We ran PBEsol on the NiRh3Ru4(11-20) surface [P-6m2] (slab thickness = 6.7 Å) and found that its E_vac − E_F is 4.57 eV.
We ran BEEF-vdW on the Zr2N(001) surface [I41/amd] (slab thickness = 11.9 Å) (remark: doubtful: it includes the strain energy of another functional's geometry) and found that its E_surf is 1.74 J m-2.
When the PtRuO4(010) surface [P21/c] (slab thickness = 4.5 Å) is calculated with PBEsol, the E_surf is 1.53 J m-2.
When the NiYLa2(110) surface [P4mm] (slab thickness = 4.9 Å) is calculated with r²SCAN, the mean NN distance is 2.737 Å, the z_max − z_min of the slab's atomic positions is 2.786 Å and the shortest nearest-neighbor distance is 2.581 Å.
When a neutral Mg-on-Sr antisite in SrMgPd5P2 [P4/mmm] (36-atom cell, from the pure elements) is calculated with PBEsol, the defect formation energy is 1.32 eV.
We ran HSE06 on Be substituting for In (BeIn) in InTi2N [P63/mmc] (substituted fraction x = 1/8) (remark: doubtful: the k-mesh, or the interpolation on it, may be too coarse) and found that its electronic density of states near the Fermi level (within about 0.4 eV) is 0.372 states/eV per atom.
When the neutral Sc vacancy (VSc) in Pt6HfSc [P4/mmm] (calculated in a cell of 32 atoms) is calculated with PBEsol, the avg. 1NN radial relaxation around the defect (+ outward, − inward) is -0.029 Å and the largest host-atom relaxation distance is 0.029 Å.
When a two-dimensional structure of Hf3S4Te2 [C2/m] (layer count 1) is calculated with r2SCAN+SOC, the calculated energy band gap is 0.00 eV.